First-principles data

Mg2RuIn(0001) surface [P63/mmc], 16.7 Å slab by PBEsol -> surface energy σ 1.01 J m⁻²
CaNiCN [P4/nmm], (100) surface, 8.6 Å film by PBEsol -> surface energy σ 1.55 J m⁻²